Computed values

| Crystal | Symmetry | Case | Theory | Electron band mass [mₑ] |
|---|---|---|---|---|
| GeMgO₆Y₂ | R3̄ | - | PBEsol | 0.52 |
| hafnium zirconium tin sulfide Hf₂Zr₂SnS₁₀ | C2/m | two-dimensional (2D) nanosheet, 1 layer | rVV10 | 0.47 |
| TlMnAsI6 | P312 | - | GAM | 0.65 |
| rubidium potassium chloride RbKCl₂ | Fm3̄m | - | PBEsol | 0.37 |
| silver zinc bromide Ag₂ZnBr₄ | P4̄2m | - | r2SCAN | 0.30 |
| francium copper silver antimonide Fr₃Cu₂AgSb₂ | C2/m | - | r²SCAN+SOC | 0.36 |
| F₃In₂O₃TlW | R3 | - | PBEsol | 0.55 |
| CaCl₃Cs₂I | Immm | - | r2SCAN | 0.46 |